Computed values

Within rev-vdW-DF2, CO₂ dissociation to CO + O on Ir(111) with 3.9 preadsorbed CO per nm² (1.03 nm² cell) (remark: this method missed its lab check on clean surfaces' barriers) is found to have a forward activation barrier from the adsorbed reactant of 0.75 eV, a reverse barrier referenced to the products adsorbed separately of 1.27 eV, a transition-state energy relative to the gas-phase reactant of 0.57 eV and a ΔΔE_TS (covered − clean, each vs. gas phase) of 0.25 eV.
Within r²SCAN+rVV10//rev-vdW-DF2, CH₃CH₂I* decomposition to CH₃CHI* + H* over Mo(110) in the presence of coadsorbed ethylcyclopentadienyl (EtCp) at 2.3 nm⁻² (1.75 nm² cell) (remark: the same calculation in rev-vdW-DF2 missed its lab check on clean surfaces' barriers; a reactant or product has no intact minimum; further bonds break past the saddle) is found to have a forward activation barrier from the adsorbed reactant of 1.02 eV.